Formula	System	Method	Remark	Result
clean (0001) facet of Ru	tricarbonyl(trimethylenemethane)ruthenium adsorbed on a full inhibitor layer of bis(dimethylamino)dimethylsilane (bound by SiMe2(NMe2)2 → SiC6H17N2* + ½ H2; 1.9 per nm²), less one molecule per cell,, cell footprint 1.57 nm², gas pressure set to 10 Pa	transition-state theory on optB88-vdW//r2SCAN+rVV10	not checked against measurements; with estimated vibrations	log10 of the equilibrium fractional coverage by the intact molecule, ignoring reactions (250 °C) 0.0
clean TiN(100)	H2O adsorbed on a full inhibitor layer of acetylacetone (enol) (bound by Hacac → C5H7O2* + ½ H2; 3.4 per nm²), cell footprint 1.78 nm², gas pressure set to 10 Pa	transition-state theory on optB88-vdW//r2SCAN+rVV10	r2SCAN+rVV10 missed its lab check on layers' densities and losses	log10 of the equilibrium fractional coverage by the intact molecule, ignoring reactions (250 °C) -3.0
methyl-terminated amorphous SiO₂ with residual OH (2.8 Si-CH₃ and 1.4 OH per nm²), a model of SiOCH	HfCl4 adsorbed on a full inhibitor layer of (dimethylamino)trimethylsilane (bound by SiMe3(NMe2) + H* → SiC3H9* + C2H7N; 0.7 per nm²), cell footprint 1.45 nm², gas pressure set to 10 Pa	transition-state theory on optB88-vdW//r2SCAN+rVV10	not checked against measurements; one patch of a glass that a learned potential made; the slab may have a lower form; with estimated vibrations	log10 of the equilibrium fractional coverage by the intact molecule, ignoring reactions (250 °C) -7.5
clean (111) facet of Cu	bis(ethylcyclopentadienyl)ruthenium adsorbed on a full inhibitor layer of butanethiol (bound by BuSH → C4H9S* + ½ H2; 6.1 per nm²), cell footprint 1.48 nm², gas pressure set to 10 Pa	transition-state theory on rev-vdW-DF2//r2SCAN+rVV10	not checked against measurements; with estimated vibrations	log10 of the equilibrium fractional coverage by the intact molecule, ignoring reactions (250 °C) -11.1
clean (110) facet of W	tetrakis(dimethylamido)hafnium adsorbed, cell footprint 1.13 nm², gas pressure set to 10 Pa	transition-state theory on rev-vdW-DF2//r2SCAN+rVV10	this method missed its lab check on desorption	log10 of the equilibrium fractional coverage by the intact molecule, ignoring reactions (250 °C) 0.0
bare Mo(110)	MoCl5 adsorbed on a full inhibitor layer of 1-hexyne (bound by BuCCH → C6H9* + ½ H2; 5.9 per nm²), less one molecule per cell,, 1.54 nm² cell, gas at 10 Pa	transition-state theory on rev-vdW-DF2//r2SCAN+rVV10	not checked against measurements; it binds more strongly between the inhibitors; the adsorbed precursor is ionized, so this holds only at about one per cell; with estimated vibrations	log10 of the equilibrium fractional coverage by the intact molecule, ignoring reactions (400 °C) -5.9
amorphous Si3N4 with 4.3 NH2 and 4.3 NH per nm²	MoO2Cl2 adsorbed on a full inhibitor layer of HCOOH (bound by HCOOH + NH2* → CHO2* + NH3; 4.3 per nm²), less one molecule per cell,, 1.16 nm² cell, gas at 10 Pa	transition-state theory on optB88-vdW//r2SCAN+rVV10	not checked against measurements; one patch of a glass that a learned potential made; the slab has a lower form; with estimated vibrations	log10 of the equilibrium fractional coverage by the intact molecule, ignoring reactions (400 °C) -4.6
amorphous Al2O3 with 7.2 OH per nm²	bis(ethylcyclopentadienyl)ruthenium adsorbed on a full inhibitor layer of aniline (bound by aniline + OH* → C6H6N* + H2O; 4.5 per nm²), 1.11 nm² cell, gas at 10 Pa	transition-state theory on r2SCAN+rVV10	not checked against measurements; one patch of a glass that a learned potential made; the slab has a lower form; with estimated vibrations	log10 of the equilibrium fractional coverage by the intact molecule, ignoring reactions (250 °C) -8.6
amorphous HfO₂ with 6.7×10¹⁴ OH/cm²	2,2,6,6-tetramethyl-3,5-heptanedione (enol) adsorbed, cell footprint 2.39 nm², gas pressure set to 10 Pa	transition-state theory on r2SCAN+rVV10	not checked against measurements; one patch of a glass that a learned potential made	log10 of the equilibrium fractional coverage by the intact molecule, ignoring reactions (250 °C) 0.0
Cu₂O(100) with 5.6×10¹⁴ cm⁻² bridging OH (copper native oxide model)	tricarbonyl(1,3-cyclohexadiene)ruthenium adsorbed, cell footprint 1.43 nm², gas pressure set to 10 Pa	transition-state theory on r2SCAN+rVV10	not checked against measurements	log10 of the equilibrium fractional coverage by the intact molecule, ignoring reactions (250 °C) -7.0
clean (111) facet of Pt	tetrakis(tert-butoxo)hafnium adsorbed, cell footprint 1.67 nm², gas pressure set to 10 Pa	transition-state theory on rev-vdW-DF2//r2SCAN+rVV10	this method missed its lab check on desorption; its electronic state is in doubt	log10 of the equilibrium fractional coverage by the intact molecule, ignoring reactions (250 °C) -0.1
Si(100)-(2×1) with two H per dimer, one on each dimer atom	tricarbonyl(cycloheptatriene)molybdenum adsorbed, cell footprint 1.18 nm², gas pressure set to 10 Pa	transition-state theory on HSE06-D3(BJ)//r2SCAN+rVV10	not checked against measurements	log10 of the equilibrium fractional coverage by the intact molecule, ignoring reactions (250 °C) -8.1